Crystal; Case; Functional; Magnetization integrated over the atomic spheres of the Cl at 10.14 fs [Bohr magnetons]; Magnetization integrated over the atomic spheres of the Cl at 22.5 fs [Bohr magnetons]; Magnetization integrated over the atomic spheres of the Cl at 37.86 fs [Bohr magnetons]; Magnetization integrated over the atomic spheres of the Cl at 57.89 fs [Bohr magnetons]; Magnetization integrated over the atomic spheres of the Cl at 81.65 fs [Bohr magnetons]
pristine Si(100) in the p(2×2) buckled-dimer reconstruction after an uptake of 3.4 Cl atoms nm⁻²; recoil ejection of Cl from the surface, 5.085 eV Cl recoil perpendicular to and away from the surface, outermost site, 1 Cl–Si surface bond, cell area 1.18 nm², 0 K, one run; r2SCAN molecular dynamics; 0.00; 0.00; 0.00; 0.37; 0.46